Calculated properties

PBEsol on r2SCAN+rVV10 geometries predicts that a freestanding (010)-oriented ZrO₂ thin film 6 cation layers thick, cut from the ferroelectric orthorhombic Pca2_1 phase (polar axis c, 2×1 cell, bare, doped with 1 Ti for Zr per 54 Å² cell, dopants in the second cation layer) (remark: not checked against measurements) has an energy of solution of rutile TiO₂ with formation of monoclinic ZrO₂ of -0.292 eV per Ti and a change in vacuum-level offset upon doping (face nearer the dopants minus far face) of -0.17 eV.